DFT results

At the r²SCAN level, H_i in a-InGaZnO4 (quench rate 3 K/ps) (N = 168 atoms, sample 5, EF − E_CBM = 0, with respect to ½H2) (remark: a learned potential made the glass; not checked against measurements; includes a lasting rearrangement of the glass) shows a defect formation energy at the lowest-energy site (q = -1, OH beside two trapped electrons) of 0.67 eV.